Simulation summary

| crystal | space group | case | method | remark | result |
|---|---|---|---|---|---|
| Mg3O8SnZn3 | C2/m | - | rigid-ion Morse (force field) | without LO-TO splitting | highest optical phonon frequency at Γ 817 1/cm |
| Ba4AlGaTe8 | Pm | - | DFT-r2SCAN | - | average volume per atom 37 Å3/atom |
| Cu2Nb2Sr | I4/mmm | - | DFT-PBEsol | - | DOS within ~0.2 eV of EF 1.021 states/eV per atom |
| As2CsK2Rb3 | P3m1 | under uniaxial strain of +2% in the [0001] direction | DFT-r2SCAN | - | E_strain 1.074 meV per atom; uniaxial stress (+ tensile, − compressive) 0.394 GPa |